Calculated properties

formula, space group, case, observed, method, remark, result
tetragonal InYTe2, P4/mmm, -, -, DFT-HSE06, -, theoretical band gap 0.00 eV
triclinic C18H12N4, P-1, "(001) biaxial strain, ε = +1.5%", -, optB86b-vdW, -, theoretical smallest direct gap 1.679 eV
orthorhombic Pb2ZnTe3, Immm, -, -, DFT (LDA), -, density of states within about 0.2 eV of the Fermi level 0.107 states/eV per atom
anatase (TiO2), -, -, "TiO2 (phase not stated): Poisson's ratio = 0.28 (polycrystal, 298 K); TiO2 (rutile, P42/mnm): shear modulus = 110 GPa (298 K), Young's modulus = 283 GPa (ceramic), longitudinal speed of sound = 9.2 km/s (polycrystal)", DFT-PBEsol, -, shear modulus (Hill average) 57.55 GPa; Young's modulus (Hill average) 156.8 GPa; energy relative to the Pbcn structure -12.98 meV/atom; Poisson's ratio (Hill average) 0.362; longitudinal speed of sound in a polycrystal 8.273 km/s
trigonal Zn5HgSe3Te3, P3m1, shear strain of +2.25% between the [11-20] and [1-100] directions, -, B3LYP, -, theoretical smallest direct gap 1.387 eV
orthorhombic perovskite CaZrO3, -, "(010) biaxial strain, ε = +0.8%", -, rigid-ion Morse (force field), -, "energy relative to the unstrained cell 2.082 meV/atom; mean in-plane stress, positive in tension 3.177 GPa"
rhombohedral YScIn2N4, R3m, -, -, DFT-HSE06, -, theoretical band gap 2.13 eV
In3Al2As5, R-3m, -, -, DFT-HSE06, -, theoretical band gap 0.00 eV
CoAg5, Cmmm, -, -, DFT-PBEsol, not the ground state; without LO-TO splitting, highest zone-center phonon 191 cm⁻¹
orthorhombic CsY2F7, Cmmm, -, -, DFT-PBEsol, -, volume 17.4 Å³ per atom
tetragonal CaHfPb2O6, P4mm, at the lattice parameters of BaHfPb2O6, -, DFT-HSE06, -, theoretical smallest direct gap 2.958 eV
trigonal Mo3S2Te4, P3m1, -, -, vdW-DF-cx, -, volume 23.3 Å³ per atom